Simulation summary

bare TiN(100), reaction MoO2Cl2 → MoO2Cl* + Cl* at a full inhibitor layer of iodoethane (bound by EtI → C2H5* + I*; 1.7 per nm²), 1.78 nm² cell, gas at 10 Pa; transition-state theory on optB88-vdW//r²SCAN+rVV10 (remark: not checked against measurements; with estimated vibrations); Arrhenius E<sub>a</sub> of the reaction from the adsorbed state at 400 °C 0.51 eV; lg(k/s⁻¹) for the reaction starting from the adsorbed state, 400 °C 9.4; log10 of the reverse rate constant in s⁻¹ at 400 °C 10.4; lg(r<sub>f</sub> / s⁻¹) per site, reverse reaction excluded, T = 400 °C 4.2
bare W(110), reaction [Cl]* + Hf(NMe2)4 → NMe2* + [Cl]Hf(NMe2)3 (Hf(NMe2)4 = tetrakis(dimethylamido)hafnium) at a full inhibitor layer of dichlorodimethylsilane (bound by SiMe2Cl2 → SiC2H6* + 2 Cl*; 2.0 per nm²), 1.48 nm² cell; rev-vdW-DF2//r²SCAN+rVV10 (remark: not checked against measurements; from a constrained structure, not a true saddle); energy of the transition state with respect to the separated reactants 0.29 eV; activation energy from the adsorbed state 0.93 eV
amorphous HfO<sub>2</sub> surface with 6.7 F atoms per nm², MoCl5 adsorbed on a full inhibitor layer of (dimethylamino)trimethylsilane (bound by SiMe3(NMe2) + F* → C2H6N* + SiC3H9F; 2.5 per nm²), 1.19 nm² surface unit cell; optB88-vdW//r²SCAN+rVV10 (remark: not checked against measurements; one patch of a glass that a learned potential made; the slab has a lower form); energy change on adsorption of the intact molecule (negative if bound) -1.07 eV
amorphous SiO<sub>2</sub> with 4.1×10¹⁴ OH/cm², reaction AlH3(NMe3) → AlH3* + NMe3 (AlH3(NMe3) = trihydrido(trimethylamine)aluminium) at a full inhibitor layer of (dimethylamino)trimethylsilane (bound by SiMe3(NMe2) + H* → SiC3H9* + C2H7N; 2.8 per nm²), less one molecule per cell,, 1.45 nm² surface unit cell; optB88-vdW//r²SCAN+rVV10 (remark: not checked against measurements; one patch of a glass that a learned potential made; the slab has a lower form); energy of the separated products relative to the separated reactants 0.43 eV
bare Ru(0001) slab, H2 adsorbed on a full inhibitor layer of isopropanol (bound by iPrOH → C3H7O* + ½ H2; 3.8 per nm²), 1.57 nm² periodic slab, gas held at 10 Pa; transition-state theory on optB88-vdW//r²SCAN+rVV10 (remark: r2SCAN+rVV10 missed its lab check on layers' densities and losses; the adsorbed molecule has a nearly broken bond); base-10 logarithm of the equilibrium fractional coverage of the intact adsorbate at 250 °C, without reactions -8.3
bare Cu(111) slab, reaction Ru(dmpd)2 → C14H21Ru* + H* (by C-H scission; Ru(dmpd)2 = bis(2,4-dimethylpentadienyl)ruthenium), 1.48 nm² surface unit cell; r²SCAN+rVV10 (remark: not checked against measurements); reaction energy to the adsorbed products, relative to the separated reactants -0.69 eV